Calculated properties

r2SCAN meta-GGA run on GaIn₄Mg₄ in Cm, no. 8 finished: ρ_calc = 5.122 g/cm³, ⟨dNN⟩ = 3.033 Å, cell parameter a = 13.69 Å, b-axis lattice constant = 4.322 Å, length of lattice vector c = 9.309 Å, ∠(a, c) of the conventional cell = 132.5 degrees
r2SCAN meta-GGA run on InZn₂La in Pmma, no. 51, Ge on the In site (GeIn), 1 of 8 replaced finished: cell parameter a = 5.366 Å, b-axis lattice constant = 4.244 Å, length of lattice vector c = 7.754 Å, doped-site bond distance d_avg, averaged over the 4 nearest neighbours = 2.739 Å, lattice volume change on a per-atom basis = -0.998 %
r2SCAN+rVV10 run on (101̄1) Fe₆YSi₆ surface in P6/mmm, no. 191, d_slab = 11.1 Å finished: density of electronic states g(E) within roughly 0.2 eV on either side of the Fermi level = 0.477 states/eV per atom, near-EF spin polarization = -19.79 %, max. atomic spin moment ms = 2.638 μ_B
BLYP run on InIr₄Ca₂Ge₃ in C222, no. 21 finished: density of electronic states g(E) within roughly 0.4 eV on either side of the Fermi level = 0.429 states/eV per atom
DFT (PBEsol) run on (010) Ga₄BNP₄ surface in Cm, no. 8, d_slab = 3.6 Å finished: electron affinity χ = 3.77 eV
DFT (PBEsol) run on Cr₂₃C₆ in Fm3̄m, no. 225, Cd on the Cr site (CdCr) (4-fold site), 1 of 23 replaced finished: substitution energy E_sub = 1.89 eV
DFT-LDA run on SrBaNaO₆At in F4̄3m, no. 216 finished: electron band mass = 0.37 m_e
r2SCAN meta-GGA run on Sr₄Te₃ in R3̄m, no. 166 finished: calculated largest Eg near the Fermi energy = 0.760 eV, calculated gap between the highest occupied and lowest unoccupied levels = 0.000 eV
r2SCAN+rVV10 run on V₃SrO₇ in Pmmn, no. 59, Nb on the vanadium site (Nb_V) (9-fold site), 1 of 12 replaced finished: cell spin magnetic moment = 12 μ_B, max. atomic spin moment ms = 0.801 μ_B
r2SCAN meta-GGA run on SrB₂PtO₆ in R3̄, no. 148, Al on the B site (AlB), 1 of 8 replaced finished: substitution energy E_sub = -0.42 eV
GLLB-SC run on Pb₂SrSe₃ in C2/m, no. 12 finished: calculated VBM–CBM gap = 2.00 eV
HSE06 hybrid DFT run on TaNiSi in R-3m (remark: doubtful: it includes the strain energy of another functional's geometry) finished: E_form = -0.19 eV atom⁻¹
HSE06 hybrid DFT run on LuScCF2 in C2/m finished: V/N = 13.3 Å^3/atom
optB88-vdW run on (100) YSrSe₂F surface in P4/nmm, no. 129, d_slab = 8.1 Å finished: ionization energy = 4.82 eV
HISS+SOC run on (001) marcasite-type Bi₂Pt surface, d_slab = 10.4 Å finished: WF = 4.52 eV
PBEsol+DMFT run on Heusler Ru₂MnSb finished: calculated VBM–CBM gap = 0.00 eV
HSE06 hybrid DFT run on AuPt₃ in P4/mmm, no. 123 finished: density of electronic states g(E) within roughly 0.4 eV on either side of the Fermi level = 0.851 states/eV per atom
PET-OMAD-S (machine-learned potential) run on Zr₂Si₂TeSe in P4mm, no. 99, Ge on the Si site (GeSi), 1 of 8 replaced finished: substitution energy E_sub = 0.11 eV
HSE06 hybrid DFT run on Mo₂NbSe₄Te₂, neutral antisite Te on the Se sublattice (TeSe) (next to 2 Mo and 1 Nb) in a sheet, vs. pure elements, 27 atoms/cell (remark: doubtful: it includes the strain energy of another functional's geometry) finished: defect formation energy = 0.50 eV
PET-OMat-S (machine-learned potential) run on Ga₃FeNb₂ in P6₃/mmc, no. 194 finished: Voigt–Reuss–Hill shear modulus = 87.53 GPa, E_VRH = 218.7 GPa, elastic stiffness constant C11 = 247.0 GPa, elastic stiffness constant C12 = 94.14 GPa, elastic stiffness constant C13 = 92.38 GPa, elastic stiffness constant C33 = 255.8 GPa
WC run on HgAg₃Au₃Mg₂ in Cm, no. 8 finished: density of electronic states g(E) within roughly 0.4 eV on either side of the Fermi level = 0.271 states/eV per atom
GAM run on (101̄0) CoBaO₂ surface in P3₁21, no. 152, d_slab = 11.5 Å finished: density of electronic states g(E) within roughly 0.2 eV on either side of the Fermi level = 0.694 states/eV per atom, near-EF spin polarization = -100 %, max. atomic spin moment ms = 2.445 μ_B
r2SCAN meta-GGA run on Ca2Ni3GaSi4 in P-4m2, Sr substituting for Ca, 1 in 8 finished: cell parameter a = 3.976 Å, length of lattice vector c = 9.907 Å, doped-site bond distance d_avg, averaged over the 16 nearest neighbours = 3.137 Å, lattice volume change on a per-atom basis = 0.966 %
mBEEF run on BiAsSe in Pnma, no. 62 finished: density of electronic states g(E) within roughly 0.4 eV on either side of the Fermi level = 0.081 states/eV per atom